Simulation summary

Sb4 cluster on freestanding monolayer MoS2 with one in 16 top S atoms missing, lowest-energy 3D or upright configuration by r2SCAN+rVV10 -> min. d(Sb–Sb), intracluster 2.69 Å, distance to the nearest surface Mo atom 2.71 Å, Bader net charge on the supported cluster (positive = electron-deficient) 0.42 e, m_s of the cluster (Hirshfeld, net) 0.0 μ_B, E_adh (vs. isolated cluster at its as-adsorbed geometry, positive if bound) 3.73 eV